{"formula": "CuAl2 on ZnO (0001)", "xc": "r2SCAN with HSE06 band edges", "remark": "this method failed its lab check", "Schottky barrier height for electrons [eV]": -0.64, "Schottky barrier height for holes [eV]": 3.14}
{"formula": "Sn (100) on top of CaZrO3 (001) (orthorhombic perovskite type)", "xc": "r2SCAN+rVV10 with HSE06 band edges", "Schottky barrier height for electrons [eV]": 1.62}
{"formula": "a-Zr0.8B0.2O1.63N0.18 on 1L-MoS2", "xc": "r2SCAN with hybrid band edges", "remark": "a learned potential made the glass; this method failed its lab check", "band offset CBM(Zr0.8B0.2O1.63N0.18) − CBM(MoS2) [eV]": 1.737, "band offset VBM(MoS2) − VBM(Zr0.8B0.2O1.63N0.18) [eV]": 1.161}
{"formula": "Zr2Si on Si (001), with As segregation", "xc": "r2SCAN with HSE06 band edges", "remark": "this method failed its lab check", "Schottky barrier height for electrons [eV]": 0.34, "Schottky barrier height for holes [eV]": 0.77}
{"formula": "P213 RhSi (110)/P-4m2 AlInP2 (112) [zincblende (110)] Schottky contact", "xc": "r2SCAN+rVV10 with HSE06 band edges", "remark": "this method failed a lab check: a barrier's change between two metals on one substrate", "Schottky barrier height for electrons [eV]": 1.01, "Schottky barrier height for holes [eV]": 1.18}
{"formula": "Imma BaAg2 (011)/I-42d SiO2 (100) Schottky contact", "xc": "r2SCAN+rVV10 with HSE06 band edges", "remark": "this method failed a lab check: a barrier's change between two metals on one substrate", "Schottky barrier height for electrons [eV]": 2.06, "Schottky barrier height for holes [eV]": 5.77}
{"formula": "Co (0001) on top of AlF3 (01−12) (rhombohedral trifluoride type)", "xc": "r2SCAN+rVV10 with HSE06 band edges", "Schottky barrier height for electrons [eV]": 2.29}
{"formula": "ReB2 on AlN (0001)", "xc": "r2SCAN with HSE06 band edges", "remark": "this method failed its lab check", "Schottky barrier height for electrons [eV]": 1.51, "Schottky barrier height for holes [eV]": 4.10}
{"formula": "NbRh3 on Cd2SeTe (001)", "xc": "r2SCAN with HSE06 band edges", "remark": "this method failed its lab check", "Schottky barrier height for electrons [eV]": 0.13, "Schottky barrier height for holes [eV]": 0.97}
{"formula": "Fm-3m Al (100)/I-42d MgGeAs2 (110) Schottky contact", "xc": "r2SCAN+rVV10 with HSE06 band edges", "remark": "this method failed a lab check: a barrier's change between two metals on one substrate", "Schottky barrier height for electrons [eV]": 0.65, "Schottky barrier height for holes [eV]": 0.87}
{"formula": "ErGa2 on AlN(000-1)", "xc": "r2SCAN with HSE06 band edges", "remark": "this method failed its lab check; 4f levels left out", "Schottky barrier height for electrons [eV]": 2.41, "Schottky barrier height for holes [eV]": 3.19}
{"formula": "a-Nb0.6Ti0.4O2.3 on 4H-SiC", "xc": "r2SCAN with hybrid band edges", "remark": "a learned potential made the glass; this method failed a lab check: barrier for electrons", "band offset CBM(Nb0.6Ti0.4O2.3) − CBM(4H-SiC) [eV]": -0.419}
{"formula": "In (101) on top of Ta2O5 (100) (B-type pentoxide type)", "xc": "r2SCAN+rVV10 with HSE06 band edges", "Schottky barrier height for electrons [eV]": 0.40}
{"formula": "FeB4 on Si (111)", "xc": "r2SCAN with HSE06 band edges", "remark": "this method failed its lab check", "Schottky barrier height for electrons [eV]": 0.50, "Schottky barrier height for holes [eV]": 0.62}
{"formula": "Sc substituting for Ti at the TiSi(111)/Si(001) interface", "case": "1.12×10¹⁴/cm²", "xc": "r2SCAN meta-GGA", "remark": "an idealized interface; this method failed its lab check", "ΦBn [eV]": 0.39, "φB,p [eV]": 0.39}
{"formula": "Zr5Ge3 on AlGaN2 (000-1)", "xc": "r2SCAN with HSE06 band edges", "remark": "this method failed its lab check", "Schottky barrier height for electrons [eV]": 2.02, "Schottky barrier height for holes [eV]": 2.17}
{"formula": "As substituting for Si at the PtSi(001)/Si(001) interface", "case": "0.84×10¹⁴/cm²", "xc": "r2SCAN meta-GGA", "remark": "a nearly equal site gives another shift; the Fermi level reaches a band edge; an idealized interface; this method failed its lab check", "ΦBn [eV]": 0.60, "φB,p [eV]": 0.18}
{"formula": "Pd (111) on top of Sc2Si2O7 (110) (thortveitite type)", "xc": "r2SCAN+rVV10 with HSE06 band edges", "Schottky barrier height for electrons [eV]": 2.56}
{"formula": "Imma BaAg2 (112)/Fm-3m HfO2 (111) Schottky contact", "xc": "r2SCAN+rVV10 with HSE06 band edges", "remark": "this method failed a lab check: a barrier's change between two metals on one substrate", "Schottky barrier height for electrons [eV]": 0.84, "Schottky barrier height for holes [eV]": 4.59}
{"formula": "Cmcm ZrSi2 (021)/P-3m1 Mg3Sb2 (10-11) Schottky contact", "xc": "r2SCAN+rVV10 with HSE06 band edges", "remark": "this method failed a lab check: a barrier's change between two metals on one substrate", "Schottky barrier height for electrons [eV]": 0.33, "Schottky barrier height for holes [eV]": 0.19}
{"formula": "AgZn on Ge (110)", "xc": "r2SCAN with HSE06 band edges", "remark": "this method failed its lab check", "Schottky barrier height for electrons [eV]": 0.67, "Schottky barrier height for holes [eV]": -0.01}
{"formula": "I4/mmm Y2BiO2 (001)/I4/mcm AgAuF4 (100) Schottky contact", "xc": "r2SCAN+rVV10 with HSE06 band edges", "remark": "this method failed a lab check: a barrier's change between two metals on one substrate", "Schottky barrier height for electrons [eV]": 0.97, "Schottky barrier height for holes [eV]": 1.33}
{"formula": "TiSi2 on Si(001), with segregated W", "xc": "r2SCAN with HSE06 band edges", "remark": "this method failed its lab check", "Schottky barrier height for electrons [eV]": 0.46, "Schottky barrier height for holes [eV]": 0.66}
{"formula": "Rh (001) on top of AlN (10−10) (wurtzite type)", "xc": "r2SCAN+rVV10 with HSE06 band edges", "Schottky barrier height for electrons [eV]": 3.43}